compound  symmetry  case  method  remark  result
YZr₄Ru₅  P4/mmm  -  r2SCAN meta-GGA  -  shear modulus 81 GPa; Young's modulus 210 GPa
Hf2HgN  P63/mmc  -  r2SCAN meta-GGA  -  plasma energy in r2SCAN 4.40 eV; resistivity at 300 K of a square wire 8 nm wide in r2SCAN 28.7 μΩ cm; phonon-limited resistivity at 77 K by Ziman's formula in r2SCAN 3.20 μΩ cm; Drude lifetime of the electrons at 300 K in r2SCAN 12.9 fs; rise of the phonon-limited resistivity with temperature at 300 K in r2SCAN 0.382 % per K; ratio of the highest to the lowest resistivity by direction in r2SCAN 2.46
C2Cl4F2  Pnma  element: C  the Bethe-Salpeter equation for an X-ray absorption spectrum (on r2SCAN's bands)  at one of C's 2 sites  cross-section at the first peak of the C K edge by the Bethe-Salpeter equation 13.8 Mb
defect chalcopyrite zinc gallium telluride  I4̄  -  HSE06 hybrid DFT  -  lattice thermal conductivity in its best direction at 300 K by the Boltzmann equation in HSE06 6.01 W/(m K)